{"compound": "La4PSbAs2", "space_group": "Cmmm, orthorhombic", "system": "-2.25% biaxial strain in the (001) plane, other dimensions held", "method": "DFT (r2SCAN)", "electronic DOS in a window of about ±0.2 eV centered on the Fermi energy [states/eV per atom]": 0.066, "ΔE vs. the undeformed cell [meV atom⁻¹]": 16.44, "mean in-plane stress (negative in compression) [GPa]": -3.991}
{"compound": "Sc3Pd2Ag", "space_group": "P4/mmm, tetragonal", "method": "vdW-DF-cx", "electronic DOS in a window of about ±0.2 eV centered on the Fermi energy [states/eV per atom]": 0.753}
{"compound": "Y2CuZn4Ga3", "space_group": "P-4m2, tetragonal", "system": "-2% biaxial strain in the (100) plane", "method": "DFT (r2SCAN)", "remark": "doubtful", "electronic DOS in a window of about ±0.2 eV centered on the Fermi energy [states/eV per atom]": 0.306}
{"compound": "LaYZn2Ga2", "space_group": "P-3m1, trigonal", "method": "rSCAN", "electronic DOS in a window of about ±0.2 eV centered on the Fermi energy [states/eV per atom]": 0.455}